r2SCAN predicts that the (11-20) surface of Sr2NiCuP2 in P-6m2 (9.9 Å film) has a mean NN distance of 2.482 angstrom, a slab thickness d between the centres of the outermost atoms of 8.191 angstrom and a shortest interatomic distance of 2.151 angstrom.
r²SCAN+D3(BJ) predicts that a sheet of PtSe4 in P21/c (1 layer) has a mean NN distance of 2.374 angstrom, a thickness d from the bottommost to the topmost atom of 3.814 angstrom, an a-axis lattice constant of 4.971 angstrom and a b lattice parameter of 6.933 angstrom.
r2SCAN predicts that the (0001) AgPt4 surface in R-3m, rhombohedral (11.6 Å film) has a mean NN distance of 2.772 angstrom, a slab thickness d between the centres of the outermost atoms of 9.408 angstrom and a shortest interatomic distance of 2.772 angstrom.
PBEsol predicts that a (10-10) slab of GaSc3 (about 11 Å thick, with Ti for the outermost Sc) has a mean NN distance of 2.829 angstrom, a thickness d from the bottommost to the topmost atom of 8.059 angstrom and a distance from a substituted site to the nearest host atom in the film of 2.714 angstrom.
r2SCAN predicts that the (001) surface of YbNi4As2 in P42/mnm (5.5 Å film) has a mean NN distance of 2.384 angstrom, a slab thickness d between the centres of the outermost atoms of 4.043 angstrom and a shortest interatomic distance of 2.274 angstrom.
HSE06 gives the (11-20) MgO3Zn2 surface in P-3m1, trigonal (6.0 Å film) a mean NN distance of 1.988 angstrom, a slab thickness d between the centres of the outermost atoms of 4.482 angstrom and a shortest interatomic distance of 1.967 angstrom.
r2SCAN gives the (110) surface of Hf2ZnIn in P4/mmm (8.5 Å film) a mean NN distance of 2.897 angstrom, a slab thickness d between the centres of the outermost atoms of 6.871 angstrom and a shortest interatomic distance of 2.822 angstrom.
PBEsol predicts that the (100) GePtS surface in Pca2_1, orthorhombic (5.9 Å film) has a mean NN distance of 2.295 angstrom, a slab thickness d between the centres of the outermost atoms of 4.180 angstrom and a shortest interatomic distance of 2.266 angstrom.
PBEsol predicts that a (11-20) slab of LaPd2Sb2Zr (about 9 Å thick (on the ordered crystal's own axes), with Gd for the outermost La) has a mean NN distance of 2.742 angstrom, a thickness d from the bottommost to the topmost atom of 7.338 angstrom and a distance from a substituted site to the nearest host atom in the film of 3.045 angstrom.
PBEsol predicts that the (010) surface of GdF3 in Pnma (3.5 Å film) has a mean NN distance of 2.225 angstrom, a slab thickness d between the centres of the outermost atoms of 2.688 angstrom and a shortest interatomic distance of 2.219 angstrom.
r2SCAN predicts that the (10-10) AlBa2 surface in P-62m, hexagonal (7.6 Å film) has a mean NN distance of 3.256 angstrom, a slab thickness d between the centres of the outermost atoms of 5.279 angstrom and a shortest interatomic distance of 2.921 angstrom.
r2SCAN gives the (100) AlCaSiZn2 surface in I-4m2, tetragonal (8.0 Å film) a mean NN distance of 2.636 angstrom, a slab thickness d between the centres of the outermost atoms of 6.544 angstrom and a shortest interatomic distance of 2.469 angstrom.
r2SCAN gives the (001) CsS2V surface in C2/c, monoclinic (10.3 Å film) a mean NN distance of 2.562 angstrom, a slab thickness d between the centres of the outermost atoms of 9.533 angstrom and a shortest interatomic distance of 2.130 angstrom.
r2SCAN predicts that the (100) Au2SnSrZn surface in I-4m2, tetragonal (11.0 Å film) has a mean NN distance of 2.798 angstrom, a slab thickness d between the centres of the outermost atoms of 9.577 angstrom and a shortest interatomic distance of 2.589 angstrom.
HSE06 predicts that the (110) surface of alpha-Rb2Te in Pnma (9.4 Å film) has a mean NN distance of 3.563 angstrom, a slab thickness d between the centres of the outermost atoms of 8.287 angstrom and a shortest interatomic distance of 3.497 angstrom.
r2SCAN predicts that the (100) surface of Zr2Co2Sn in Cmmm (5.8 Å film) has a mean NN distance of 2.519 angstrom, a slab thickness d between the centres of the outermost atoms of 4.122 angstrom and a shortest interatomic distance of 2.481 angstrom.